First-principles data

Pt2ZnAl2Si (I-42d) by GGA-PBEsol → average volume per atom 17 Å³ per atom
hexagonal Cl8 In2 Mn3 (P6_3/mmc, no. 194) by r²SCAN+rVV10 → average volume per atom 27 Å³ per atom